Task: estimate the r2SCAN with HSE06 band edges result for F on O's site in MgO2 (space group Pa-3) (remark: further charges may be stable).
Answer: luminescence band width at 300 K for capture of an electron by the defect with charge 0 0.77 eV